HSE06 on r²SCAN geometries predicts that an O atom (bonded to 2 Ga and 1 Zn; 2.88 Å from the defect) at interstitial H (charge -1; as a hydroxyl; nearest metals Zn at 2.5 Å, In at 2.9 Å, Ga at 3.3 Å, Ga at 3.4 Å and Zn at 3.6 Å) in a-InGaZnO4 at a low density of 4.75 g/cm³ (remark: such values missed their lab check; a learned potential made the glass; it may ionize in a larger cell; metals trap two of the electrons, and in HSE06 such forms are almost never as stable as charge +1) has a ¹⁷O quadrupolar coupling constant C_Q of 5.87 MHz.